Calculated properties

MgO(100) (clean surface), surface Mg atom (bonded to 5 O, and to O of the adsorbate; 0.1 Å above the adsorbate-free surface's top heavy atom; one of 2 alike) beside intact adsorbed acetylacetone (enol), coverage 0.71 per nm² by PBEsol ΔSCF on r2SCAN+rVV10 geometries (remark: at best metastable, as a reacted form is lower) → ΔE<sub>B</sub>(Mg 2p3/2) relative to the substrate line 0.59 eV